Calculated properties

antifluorite Li2Te (Fm-3m) was studied in DFT-PBE, where its formation enthalpy equals -1.04 eV per atom. Experimentally, it has a formation enthalpy of -85 kcal/mol (298 K). Within DFT (LDA), a rocksalt HfN(001) slab (Fm-3m) (thickness t = 6.8 Å) (remark: doubtful: it includes the strain energy of another functional's geometry) is found to have a surface energy γ of 1.90 J m⁻². Within PET-OMAD-S (machine-learned potential), orthorhombic Ga3Al2AsSb4 (Imm2) is found to have a formation enthalpy of -0.15 eV per atom. Within SevenNet-0+D3(BJ) (machine-learned potential), a neutral missing Si atom in monoclinic MgSiO3 (C2/m) (30-atom host supercell, chemical potentials taken from the elemental phases) is found to have an energy of formation of 10.93 eV. Within PET-OMat-S (machine-learned potential), beta-Sn3N4 is found to have a c44 of 20.21 GPa. Within DFT (LDA), an orthorhombic PtSi(100) slab (thickness t = 16.8 Å) (remark: doubtful: it includes the strain energy of another functional's geometry) is found to have a surface energy γ of 1.85 J m⁻². Within DFT-PBEsol, Li3N-type Na3N is found to have a D(E) averaged from about 0.4 eV below to about 0.4 eV above EF of 0.137 states/eV per atom. trigonal AuCu5Sn6 (P-3m1) was studied in PET-MAD-S 1.6 (machine-learned potential), where its formation enthalpy equals -0.01 eV per atom. a scheelite-type LuVO4(001) slab (I4_1/a) (thickness t = 8.2 Å) was studied in DFT (r2SCAN), where its surface energy γ equals 0.87 J m⁻². Within hybrid DFT (HSE06), the (010) surface of YScO3 (P21/m) (7.5 Å film) is found to have a theoretical smallest direct gap of 4.611 eV. In incorporated on the Sn sublattice (site 1 of 2) in orthorhombic Ag3Cu3Sn2 (Pmm2) (x_In = 25%) was studied in r²SCAN+rVV10, where its D(E) averaged from about 0.4 eV below to about 0.4 eV above EF equals 0.263 states/eV per atom. hcp Cd (P6_3/mmc) was studied in DFT-PBEsol, where its D(E) averaged from about 0.2 eV below to about 0.2 eV above EF equals 0.285 states/eV per atom. Within DFT (LDA), Al incorporated on the Zn sublattice in rhombohedral Mg3ZnO4 (R-3m) (x_Al = 25%) is found to have a mean dopant–neighbour distance over the 6 closest atoms of 1.989 Å and an atomic volume change ΔΩ/Ω0 of 4.583 %. Within MACE-MPA-0 (machine-learned potential), tetragonal TiVO4 (P-42_1m) is found to have a volume of 10.5 Å³/atom. a tetragonal BaCdSbF(100) slab (P4/nmm) (thickness t = 4.6 Å) was studied in DFT (r2SCAN), where its average nearest-neighbor distance equals 2.669 Å, its z_max − z_min of the slab's atomic positions equals 3.132 Å and its shortest interatomic distance equals 2.525 Å. Within DFT-PBEsol, Ru4Rh2CoNiAl8 (Cmmm) is found to have a D(E) averaged from about 0.4 eV below to about 0.4 eV above EF of 0.436 states/eV per atom and a ΔE_mix vs. Cmmm Ru2RhNiAl4 and Cmmm Ru2RhCoAl4 of 0.471 meV atom⁻¹. a rhombohedral GaIn3As4(11-20) slab (R3m) (thickness t = 10.8 Å) was studied in DFT-PBE, where its ionization energy equals 4.87 eV. Within DFT-PBE, tetragonal SrAl4 (I4/mmm) is found to have a D(E) averaged from about 0.4 eV below to about 0.4 eV above EF of 0.287 states/eV per atom. Within hybrid DFT (HSE06), a rhombohedral SnGeSTe(11-20) slab (R3m) (thickness t = 4.2 Å) is found to have an electron affinity (EA) of 3.63 eV. monoclinic Sc5GaN6 (C2/m) was studied in DFT-PBE, where its formation enthalpy equals -1.57 eV per atom. A sheet of monoclinic InGaSe2 (Cm) (1 layer thick) was studied in HSE06@PBE (remark: doubtful), where its ionization energy equals 5.61 eV. Within PBE+D3(BJ), a neutral missing Cl atom (next to 1 Mg and 2 Zn) in monoclinic MgZnCl4 (P2/m) (calculated in a cell of 24 atoms) is found to have a theoretical maximum gap around the Fermi energy of 2.301 eV and a theoretical energy separation between the highest filled and lowest empty states of 0.424 eV. Within TPSS, rhombohedral Ti4C3N (R-3m) is found to have a D(E) averaged from about 0.4 eV below to about 0.4 eV above EF of 0.214 states/eV per atom. an ε-TaN(10-10) slab (P-62m) (thickness t = 12.0 Å) was studied in DFT-PBEsol, where its average nearest-neighbor distance equals 2.076 Å, its z_max − z_min of the slab's atomic positions equals 10.13 Å and its shortest interatomic distance equals 2.038 Å.